4H-SiC (P6₃mc, no. 186), beryllium incorporated on the silicon sublattice next to phosphorus incorporated on the silicon sublattice (BeSi–PSi), 4H polytype, charge 0, spin 1/2, on the hexagonal site of Si and the quasi-cubic site of Si, about C1 symmetry, nucleus: Be with 3 C at 1.81 to 1.87 Å, part of the defect, 2.28 Å from the atom with the most spin by r2SCAN on HSE06 geometries -> isotropic part of the beryllium-9 hyperfine coupling tensor 3.89 MHz, ⁹Be anisotropic hyperfine parameter b (A∥ = a + 2b) -1.39 MHz, CQ(⁹Be) 1.57 MHz, spin-up minus spin-down electron count in the atom's Voronoi cell 0.051 electrons
gaseous MoOF3, name: trifluorooxomolybdenum by G0W0@ωB97X-D3(BJ)//ωB97X-D3(BJ) (remark: not checked against measurements) -> binding energy of occupied level 1, counted from the highest, with levels of like energy grouped 9.8 eV, binding energy of occupied level 2, counted from the highest, with levels of like energy grouped 14.2 eV, binding energy of occupied level 3, counted from the highest, with levels of like energy grouped 14.5 eV, binding energy of occupied level 4, counted from the highest, with levels of like energy grouped 14.9 eV, binding energy of occupied level 5, counted from the highest, with levels of like energy grouped 15.5 eV, binding energy of occupied level 6, counted from the highest, with levels of like energy grouped 15.7 eV
cubic SrTiO₃, cobalt incorporated on the strontium sublattice (CoSr) by r2SCAN meta-GGA -> number of unpaired electrons (q = +3) 2, number of unpaired electrons (q = 0) 3, number of unpaired electrons (q = -1) 2, local magnetic moment on the Co atom in charge state +3, within its PAW sphere 1.31 Bohr magnetons, local magnetic moment on the Co atom in charge state 0, within its PAW sphere 2.63 Bohr magnetons, local magnetic moment on the Co atom in charge state -1, within its PAW sphere 2.08 Bohr magnetons
bixbyite In2O3 (Ia-3), Be on In's site, charge 0, spin 1/2, on the In site with 6 O at a mean 2.19 Å, about C1 symmetry, nucleus: Be with 3 O at 1.60 to 1.66 Å, part of the defect, 2.99 Å from the atom with the most spin by r2SCAN on HSE06 geometries (remark: a lower, rearranged state exists) -> isotropic part of the beryllium-9 hyperfine coupling tensor 0.38 MHz, ⁹Be anisotropic hyperfine parameter b (A∥ = a + 2b) -0.32 MHz, CQ(⁹Be) 1.90 MHz, spin-up minus spin-down electron count in the atom's Voronoi cell -0.003 electrons
hydroxylated α-cristobalite SiO₂(101) with 4.9 single silanols per nm², etch step (*O)2(*S)SiF + HF(g) + NH3(g) → (*O)(*S)SiF2 + *OH + NH3(g) (HF breaking the Si-O back bond, with NH3 as the proton's relay; S in place of one of the site's O neighbours), 1.63 nm^2 surface supercell by r2SCAN+rVV10 (remark: this method missed its lab check on barriers; a better way to the gas may need less; a higher saddle may lie on the way; the saddle covers only a later part of the step) -> highest overall barrier between any state and a later state, with the desorption step counted 1.74 eV
2H-WSe₂, chlorine incorporated on the selenium sublattice next to tantalum incorporated on the tungsten sublattice (ClSe–TaW), 2H polytype, lattice fixed to experiment, defect charge 0, point group Cs by RPBE -> average distance between the defect Cl atom and 2 neighboring W atoms 2.477 Å
OH-terminated m-ZrO₂(1̄11) (4.5 bridging OH nm⁻²), Se atom (in HSe; bonded to H, and to Zr of the surface; accepting 2 H bonds from O) of reacted H2Se (split into HSe (on Zr) and H (on O)), adsorbate coverage of 0.75 per nm² by PBEsol ΔSCF on r2SCAN+rVV10 geometries (remark: its lab check passed, but had no case like this; its calibration, in a metal, may not carry over; other products may be lower) -> Se 3d5/2 BE (vs. E_vac of the adsorbate-free surface, one-point calibration to experiment) 58.67 eV
bare Ru(0001), gain peak (mostly the C-C stretch of CH3 bonded to C) in the infrared difference spectrum (after less before, reacting groups only, field normal to the surface, 20 cm-1 line width) of the step Cu(acac)2 → Cu(acac)* + acac*, 1.0 nm² cell by r2SCAN+rVV10 (remark: not checked against measurements; the product may have lower forms) -> integrated absorption intensity A gained per cell, as for one IR line of equal height 20 km/mol
pristine (100) facet of Cu, ordered monolayer of the alkyne C12H5F17 (R-C≡CH → RCC* + ½ H2, R = 1H,1H,2H,2H-perfluorodecyl) by BEEF-vdW on rev-vdW-DF2 geometries (remark: not checked against measurements; a small difference, which magnifies errors) -> grafting energy per additional molecule between grafting densities of 2.25 and 2.63 nm⁻² (negative = favourable) -2.1 eV, grafting energy per additional molecule between grafting densities of 2.63 and 3.16 nm⁻² (negative = favourable) -1.1 eV
non-crystalline In–Ga–Zn oxide with [In]:[Ga]:[Zn] = 1:1:4, O atom (bonded to 1 In and 3 Zn; 2.86 Å from the defect) at an O vacancy holding one H (charge +1; as H on metal; the missing O was bonded to 1 In and 3 Zn; nearest metals Zn at 1.8 Å, Zn at 1.8 Å, Zn at 2.0 Å, In at 2.4 Å and Ga at 3.6 Å) by LAK on r2SCAN geometries (remark: such values missed their lab check; a learned potential made the glass) -> ¹⁷O quadrupolar coupling constant C_Q -1.88 MHz
monoclinic HfO₂ (P2₁/c, no. 14), barium incorporated on the hafnium sublattice next to a copper interstitial defect (Ba_{Hf}–Cuᵢ), defect charge 0, electron spin 1/2, point symmetry ~C1 by HSE06 hybrid DFT -> total spin population on the Ba atoms 0.00 electrons, total spin population on the Cu atoms 0.63 electrons, total spin population on the Hf atoms -0.01 electrons, total spin population on the O atoms 0.38 electrons
single Fe impurity atom in fluorosilicate glass (FSG) (SiOF) with 7% F, charge state q = +3, lowest-energy site per supercell, averaged over supercells by r2SCAN meta-GGA (remark: this method missed its lab check; the glass is a bond-switching model) -> dNN of Fe 1.99 Å
otherwise clean GaN(10-10), with one Sc atom in the nearest like top site that isn't bonded to the site, reaction CH3* + H* → CH4(g) (recombinative desorption) at two bonded surface atoms (Ga-CH3 and N-H), 1.32 nm² cell by transition-state theory on HSE06-D3(BJ)//r2SCAN+rVV10 (remark: r2SCAN+rVV10 missed its lab check on barriers) -> log₁₀ of the first-order rate constant for barrier crossing at 700 °C, in s⁻¹ 0.9, log₁₀ of the first-order rate constant for barrier crossing at 900 °C, in s⁻¹ 3.0, log₁₀ of the first-order rate constant for barrier crossing at 1100 °C, in s⁻¹ 4.5
HfO₂:Sc (Pca2₁, 6.25% cation-site substitution, 1.56% of O sites vacant for charge balance), biaxially strained (-1%) (001) film, single Hf₃₀Sc₂O₆₃ SQS, coherent polarization reversal through the tetragonal structure by DFT (PBEsol) (remark: the same calculation in r2SCAN+rVV10 missed its lab check; real films switch at far lower fields) -> intrinsic coercive field for forward switching, from the steepest slope of the energy path 15.1 MV/cm, backward intrinsic coercive field (maximum-slope estimate from the switching path) 14.2 MV/cm
clean Au(100) surface after uptake of 8.9 I atoms/nm², 1.34 nm^2 surface supercell by r2SCAN+rVV10 (remark: a rebuilt layer, which a real surface needn't reach) -> N_broken (back bonds, per cell) 16
SiH₂I₂* dissociation to SiHI₂* and H* on the Co/Si-terminated CoSi(100) surface with 13.7 preadsorbed Si atoms per nm², cell cross-section 1.17 nm^2 by rev-vdW-DF2 (remark: this method missed its lab check on clean surfaces' barriers; it binds differently on the clean surface; the clean surface's value is doubtful) -> change in apparent activation energy relative to the clean surface, both measured from the gas phase 1.61 eV
single Sr atom on free-standing monolayer 1H-MoSe₂ with one Se of the top layer substituted by O, adsorbed from below by r2SCAN+rVV10 -> Sr Bader charge 1.11 e, local magnetic moment on the Sr atom from Hirshfeld partitioning 0.61 Bohr magnetons, total spin magnetic moment 2 Bohr magnetons, shortest strontium–selenium distance 3.02 Å
ordered Mg₀.₅Zn₀.₅Se (P4̄m2, no. 115), oxygen interstitial defect (Oᵢ), chemically ordered alloy by DD-RSH-CAM (remark: a lower state may be missing; this method missed its lab check) -> transition level ε(+/0) measured from the VBM 0.57 eV, transition level ε(+/0) measured down from the CBM 3.19 eV, transition level ε(0/2-) measured from the VBM 2.35 eV, transition level ε(0/2-) measured down from the CBM 1.40 eV
vapor-phase conversion of In(CH₃)₃ to In(CH₃N(CH₃)NH)(CH₃)₂ by protonolysis with (CH₃)₂NNH₂ (byproduct CH₄) by CCSD(T)//ωB97X-D3(BJ) -> enthalpy change of the reaction at 298 K -56.8 kJ mol⁻¹
ordered Hf₀.₅Zr₀.₅O₂ (Pc, no. 7), oxygen–zirconium divacancy (VO–VZr), on the O sublattice with 2 Hf and 2 Zr neighbours, average bond length 2.19 Å, total magnetization 0 μB for q = +2 and 1 μB for q = +1, in a metastable structure at q = +1 by HISS -> mass-weighted atomic displacement between the relaxed +2 and +1 charge states 6.43 amu^½ Å, peak atomic displacement for the +2/+1 charge-state pair 1.06 Å
a 6-atom Mg cluster on Si(111), with one CH3 on each top Si atom, lowest form found, unreacted with the surface by rev-vdW-DF2 (remark: the same calculation in r2SCAN+rVV10 missed its lab check; a larger cell may hold a lower, longer shape; the heaped form may be barely stable, or a saddle) -> binding energy per atom relative to isolated adatoms (positive = bound) 0.25 eV, single-atom removal energy, referenced to an isolated adatom on the surface 0.33 eV, energy per atom relative to the bulk metal 1.00 eV, cluster binding energy per atom with respect to atoms in vacuum (> 0 if bound) 0.37 eV, fragmentation energy into adsorbed clusters of 4 and 2 atoms 0.53 eV, fragmentation energy into adsorbed clusters of 3 and 3 atoms 0.81 eV
ZnO (space group P63mc) with 2.08% Ge occupancy of the Zn sites (8.8×10²⁰ Ge atoms per cm³), neutral dopant in a 3m configuration, repeated periodically, cell clamped at the dopant-free r2SCAN lattice, SO coupling ignored by r2SCAN meta-GGA (remark: the same calculation in HSE06 missed its lab check) -> computed ΔEg on doping (host-like band edges) -0.131 eV
amorphous Ga-Zn oxide (Ga:Zn = 2:1), Zn atom (bonded to 4 O at 1.84 to 2.07 Å), defect-free, quenched sample 5 by LAK on r2SCAN geometries (remark: such values missed their lab check; a learned potential made the glass) -> nuclear quadrupole coupling constant C_Q of ⁶⁷Zn -30.6 MHz
AlN(0001), with NH2 on three in four of the top Al atoms and NH3 on the rest, after replacing 9.0 NH2 per nm² by Br, 1.00 nm² cell by r2SCAN+rVV10 (remark: a rebuilt layer, which a real surface needn't reach; the polar slab has an unscreened field) -> mean Bader charge on the unmodified surface, lifted Al bonded to 3 added Br 2.50 e, mean Bader charge on the modified surface, lifted Al bonded to 3 added Br 2.41 e